DFT results

HfNb2MoC4 (space group C2/m) by PET-MAD-S 1.6 (machine-learned potential) -> volume 11.2 Å³ per atom
tetragonal Co3NiSi8 (space group P4/mmm, #123), substitutional Bi impurity at the Si site (next to 2 Co and 2 Ni), site fraction 1/32 by r2SCAN-L (remark: doubtful: it includes the strain energy of another functional's geometry) -> substitution energy 3.22 eV
monoclinic Ti8AlSb2 (space group C2/m, #12) by PBEsol -> volume 17.2 Å³ per atom
trigonal NbTi2SiC4 (space group P3m1, #156) by r²SCAN -> volume 12.6 Å³ per atom
monoclinic TaZn2Al5 (space group C2/m, #12), substitutional Ni impurity at the Zn site, dopant: Ni, 12.5% by PBEsol -> density of states within about 0.4 eV of the Fermi level 0.376 states/eV per atom
Rb2MgCdF6 (space group Fm-3m) by PBEsol (remark: without LO-TO splitting) -> highest zone-center phonon frequency 486 cm⁻¹
Ru2IrSi3 (space group P4/mmm) by LDA (VWN) -> density of states within about 0.4 eV of the Fermi level 0.553 states/eV per atom
Y6GeTe3Se2 (space group C2/m) by r²SCAN -> lattice constant a 7.278 Å, lattice constant b 12.60 Å, lattice constant c 7.464 Å, density 5.882 g/cm³, mean distance to the nearest neighbour 2.905 Å, β of the conventional cell 108.9 °
α-quartz SiO2 (space group P3221, #154) by HISS -> calculated widest gap near the Fermi level 8.898 eV, calculated gap between filled and empty levels 8.898 eV [expt.: band gap = 9.0 eV (quartz, approximate)]
AcPtI, substitutional Br impurity at the I site in a sheet, dopant: Br, 5.56% by HSE06 (remark: doubtful: the step to a band edge, which was taken from another method's bands, may not hold here) -> calculated widest gap near the Fermi level 1.022 eV, calculated gap between filled and empty levels 1.022 eV
rhombohedral InGaAs2 (space group R-3m, #166) by r²SCAN -> volume 20.9 Å³ per atom
CoPd3 (space group I4/mmm), (100) surface, 7.6 Å film by r²SCAN -> work function 4.86 eV
tetragonal MoGeSi (space group P4/mmm, #123), substitutional Mn impurity at the Mo site (next to 8 Ge and 2 Si), site fraction 1/8 by r²SCAN -> lattice constant a 3.251 Å, lattice constant c 7.989 Å, mean distance from the doped site to its 10 nearest neighbours 2.647 Å, change in volume per atom -0.935 %
NiAs-type BaO (space group P63/mmc), Lu substituting for Ba, 1 in 18 by HSE06+SOC (remark: doubtful) -> net spin moment of the cell 0.999 μB
hexagonal RbAlPH (space group P63mc, #186) by r²SCAN -> formation energy -0.60 eV per atom
Pt2NiZn (space group I4/mmm), (100) surface, 7.8 Å film by PBEsol -> net magnetic moment 0.22 μB per atom
In2Al4P3Sb3 (space group P3m1) by LDA -> shear modulus (Hill average) 31.12 GPa, Young's modulus (Hill average) 79.86 GPa, elastic constant C11 105.4 GPa, elastic constant C12 41.35 GPa, elastic constant C13 33.35 GPa
trigonal Rh2Pt (space group P-3m1, #164), substitutional Ir impurity at the Pt site, site fraction 1/9 by PBEsol -> substitution energy 0.08 eV
hexagonal YbAuSb (space group P63mc, #186) by r²SCAN (remark: doubtful) -> formation energy -0.91 eV per atom
tetragonal Ca8BiSb5 (space group I-4, #82), substitutional In impurity at the Sb site (site 1 of 2), site fraction 1/10 by AM05 -> density of states within about 0.4 eV of the Fermi level 0.341 states/eV per atom
hexagonal Ti4InC2P (space group P-6m2, #187), (11-20) surface plane, t_film = 6.2 Å by HSE06 (remark: doubtful: it includes the strain energy of another functional's geometry) -> surface energy 2.35 J/m²
monoclinic V3Se4 (space group C2/m, #12), (010) surface plane, t_film = 8.3 Å by PBEsol (remark: not the ground state; doubtful) -> density of states within about 0.2 eV of the Fermi level 0.568 states/eV per atom, spin polarisation near the Fermi level 46.09 %, largest spin moment on one atom 1.848 μB
orthorhombic Ca2MgO3 (space group Immm, #71), substitutional S impurity at the O site (site 2 of 2), site fraction 1/15 by r²SCAN -> substitution energy 3.12 eV
rhombohedral NiAgCu4Al2 (space group R3m, #160), (11-20) surface plane, t_film = 6.2 Å by r²SCAN -> work function 4.70 eV
tetragonal ScIr2NiB (space group P4/mmm, #123), neutral Sc-site vacancy, 30-atom supercell, referenced to the pure elements by LDA (remark: doubtful: it includes the strain energy of another functional's geometry) -> formation energy 6.43 eV
tetragonal Ni7GaP2 (space group I4/mmm, #139), (100) surface plane, t_film = 7.2 Å by r²SCAN -> surface energy 1.85 J/m²
hexagonal NbN (space group P-62m, #189), neutral N-site vacancy, 36-site supercell, μ_N at the N-rich limit by r²SCAN -> formation energy 3.50 eV
gamma-brass Cu9Al4 by vdW-DF3-opt1 -> density of states within about 0.4 eV of the Fermi level 0.183 states/eV per atom
rhombohedral AuGaS2 (space group R-3m, #166), (11-20) surface plane, t_film = 7.2 Å by PBEsol -> surface energy 0.23 J/m²
MgCdZnTe3, film with its surfaces parallel to the (010) planes, around 9 Å in thickness, indices relative to the ordered structure's axes by vdW-DF-C09 -> electron affinity 3.33 eV
orthorhombic WPt (space group Pmma, #51) by PET-OMAD-S (machine-learned potential) -> volume 15.1 Å³ per atom
orthorhombic Sn3O4 (space group Pbam, #55), (100) surface plane, t_film = 10.9 Å by PET-OMAD-S (machine-learned potential) -> surface energy 0.27 J/m²